DFT results

- C2CrMo in P6_3/mmc, No. 194, neutral antisite Mo on the Cr sublattice (MoCr), 32-atom cell, chemical potentials of the pure elements: GGA-PBE (remark: doubtful: it includes the strain energy of another functional's geometry) ΔE_f 0.2 eV
- C2SiTa in P3m1, No. 156, neutral Si self-interstitial (Si_i), 36-atom cell, chemical potentials of the pure elements: GGA-PBE (remark: doubtful: it includes the strain energy of another functional's geometry) ΔE_f 0.9 eV
- GaInN2 in P3m1, No. 156, neutral In self-interstitial (In_i), 36-atom cell, chemical potentials of the pure elements: MACE-MPA-0+D3(BJ) (machine-learned potential) ΔE_f 6.0 eV
- GaMg2Ni3 in R-3m, No. 166, neutral vacant Mg site (VMg), 24-atom cell, chemical potentials of the pure elements: GGA-PBEsol ΔE_f 2.2 eV
- MoSe8TaW2 in Pmm2, No. 25, neutral antisite W on the Se sublattice (WSe) (site 1 of 4), 24-atom cell, chemical potentials of the pure elements: PET-OMat-S (machine-learned potential) (remark: doubtful: it includes the strain energy of another functional's geometry) ΔE_f 4.8 eV
- HgY in Pm-3m, No. 221, neutral vacant Hg site (VHg), supercell of 32 atoms, under yttrium-rich conditions: PET-MAD-S 1.6 (machine-learned potential) ΔE_f 0.5 eV
- Al6Cu2Ru in P-3m1, No. 164, neutral vacant Cu site (VCu), 36-atom cell, chemical potentials of the pure elements: PET-MAD-S 1.6 (machine-learned potential) ΔE_f 1.3 eV
- BaO6SrTi2 in Amm2, No. 38, neutral O self-interstitial (O_i), 30-atom cell, chemical potentials of the pure elements: GGA-PBE ΔE_f 1.6 eV
- B3P2Sb in P3m1, No. 156, neutral vacant P site (VP) (site 1 of 2), 24-atom cell, chemical potentials of the pure elements: GGA-PBE ΔE_f 3.9 eV
- romarchite (OSn), neutral Sn self-interstitial (Sn_i), supercell of 32 atoms, under oxygen-rich conditions: r²SCAN+D3(BJ) (remark: doubtful: it includes the strain energy of another functional's geometry) ΔE_f 7.1 eV
- galena (PbS) in Fm-3m, neutral S vacancy, 32-atom cell, Pb-rich: PET-MAD-S 1.6 (machine-learned potential) ΔE_f 1.6 eV
- Mo4STe7 in P3m1, No. 156, neutral Te self-interstitial (Te_i), 36-atom cell, chemical potentials of the pure elements: rev-vdW-DF2 (remark: doubtful: the cell, or its vacuum, may be too small for this result) ΔE_f 1.8 eV